Simulation summary

LAK on r²SCAN geometries predicts that a Zn atom (neighbours O at 2.01, 2.01, 2.06 and 2.06 Å; H at 2.02 Å; nearest metal Ga at 2.83 Å; 1.8 Å from the defect) at an O vacancy holding one H (charge 0; as H on metal; the missing O was bonded to 2 In, 1 Ga and 1 Zn; nearest metals Ga at 1.8 Å, Zn at 1.8 Å, In at 2.3 Å, In at 3.5 Å and In at 3.6 Å) in a-InGaZnO4 (cooling rate 270 K/ps) (remark: a learned potential made the glass; this form is never the stable one in HSE06) has a net s spin on the atom (in its PAW sphere) of 0.002 electrons, a net p spin on the atom (in its PAW sphere) of 0.001 electrons and a net d spin on the atom (in its PAW sphere) of 0.004 electrons.